At the r2SCAN meta-GGA level, the (110) surface of NpCl4 (space group I41/amd) (17.4 Å film) (remark: doubtful: the cell isn't fully relaxed) shows an electron affinity of 7.11 eV.